ferroelectric Pca2_1 Hf0.5Zr0.5O2(001) film sandwiched between W(110) electrodes under short-circuit conditions, 8 cation planes thick, ordered alloy, bcc W strained to fit the film, abrupt single-domain model, polarization counted from cubic fluorite, with 1/2 O removed and 1/2 N added for each outermost cation at its top interface, polarized away from the top interface
functional: HSE06 band edges on the r2SCAN+rVV10 line-up
remark: this method missed its lab check
n-type SBH (polarization away from the interface): 2.09 eV
n-type Schottky barrier with polarisation pointing towards the interface: 2.33 eV
hole SBH at the interface on the tail side of the polarization vector: 3.69 eV
hole barrier height for polarization directed toward the interface: 3.45 eV

a shorted capacitor of tetragonal (P4mm) PbTiO3 (001) between Pt(001) electrodes, 17 cation planes thick, ending in PbO, at -1% biaxial strain, fcc Pt strained to fit the film, abrupt single-domain model
functional: RPBE on r2SCAN+rVV10 geometries
remark: the same calculation in HSE06 missed its lab check
n-type SBH (polarization away from the interface): 1.22 eV
n-type Schottky barrier with polarisation pointing towards the interface: 0.80 eV
hole SBH at the interface on the tail side of the polarization vector: 0.57 eV
hole barrier height for polarization directed toward the interface: 0.99 eV